Crystal	Symmetry	System	Method	Result
triclinic CaAuF5	P-1	-1% equibiaxial strain in (001)	DD-RSH-CAM	calculated band gap 8.9 eV
tetragonal KRb3Sr4BiAs3	I4mm	-	r²SCAN	mean electron effective mass 0.23 m_e